{"compound": "S in place of one Si atom 2.8 Å below the Si/Ti-terminated C54-TiSi2(131) surface", "system": "axes a < b < c", "method": "rev-vdW-DF2", "remark": "this method missed its lab check on pure metals", "substitution energy (S taken from gaseous H2S minus H2, Si returned to solid Si) [eV]": -0.40, "segregation energy (from the like site 4.6 Å deep, negative if this site is favored) [eV]": 0.01}